[HSE] AgCuAl2Te4 [I-4], Al on Cu's site: (2+/0) charge transition level above the VBM = 1.14 eV, (2+/0) charge transition level below the CBM = 0.99 eV